Compound & Space group & Method & Co spin moment [μB] & V spin moment [μB] \\
\hline
intermetallic Co$_{2}$VGa & Fm$\bar{3}$m, cubic & vdW-DF-cx & 0.92 & 0.21 \\